Computed values

DFT-r2SCAN predicts that an In atom (bonded to 5 O; 3.82 Å from the defect) at an O vacancy (charge +2; the missing O was bonded to 2 In and 2 Ga; nearest metals In at 2.3 Å, Ga at 2.5 Å, In at 2.6 Å, Ga at 3.0 Å and Ga at 3.3 Å) in reduced-density amorphous InGaZnO4 (ρ = 5.53 g cm⁻³) (remark: such values missed their lab check, which had only other elements; a learned potential made the glass) has a ¹¹⁵In quadrupolar coupling constant C_Q of -245 MHz and a quadrupole asymmetry parameter η of 0.49.